Computed values

BaHf₃O₆ in P4/mmm, on the lattice of BaTi3O6 by DFT-PBEsol → mean NN distance 2.075 angstrom, average first-shell bond length around the Hf site 2.272 angstrom
antiperovskite La₃InN in Pm-3m, +2.4% biaxial strain in the (001) plane, other dimensions held by DFT-PBEsol → mean NN distance 2.775 angstrom, shortest In nearest-neighbour distance 3.624 angstrom, d_max from In to its first coordination shell 3.667 angstrom
gamma-titanium aluminide in P4/mmm, +2% uniaxial strain along [100], other dimensions held by DFT-PBEsol → mean NN distance 2.796 angstrom, shortest Al nearest-neighbour distance 2.796 angstrom, d_max from Al to its first coordination shell 2.852 angstrom
Sb₄S₃Se₃, atomically thin sheet, +1% biaxial strain in its plane by DFT-PBE → mean NN distance 2.591 angstrom, thickness excluding van der Waals radii 6.579 angstrom, shortest Sb nearest-neighbour distance 2.501 angstrom
EuZnSiSe4 in Ama2, +1% biaxial strain in the (010) plane, other dimensions held by DFT (LDA) → mean NN distance 2.425 angstrom, shortest Si nearest-neighbour distance 2.293 angstrom, d_max from Si to its first coordination shell 2.314 angstrom
gallium, atomically thin sheet by DFT-PBEsol → mean NN distance 2.619 angstrom, thickness excluding van der Waals radii 2.619 angstrom, length of lattice vector a 2.844 angstrom, length of lattice vector b 4.571 angstrom, mean distance between the gallium site and the 3 closest atoms 2.667 angstrom
KLaTi2O6 in Amm2, +3% uniaxial strain along [100], other dimensions held by DFT-PBEsol → mean NN distance 2.094 angstrom, shortest Ti nearest-neighbour distance 1.923 angstrom, d_max from Ti to its first coordination shell 2.073 angstrom
Fe2Pd in P-3m1, on the lattice of Fe2Ni by DFT-PBEsol → mean NN distance 2.362 angstrom, mean distance between the palladium site and the 12 closest atoms 2.549 angstrom